DFT results

With HSE06 hybrid DFT, we obtain for a Sr-for-Hf substitution in baddeleyite-type HfO<sub>2</sub> a metastable transition level above valence band (-1/-2) of 1.08 eV and a metastable transition level below conduction band (-1/-2) of 4.60 eV.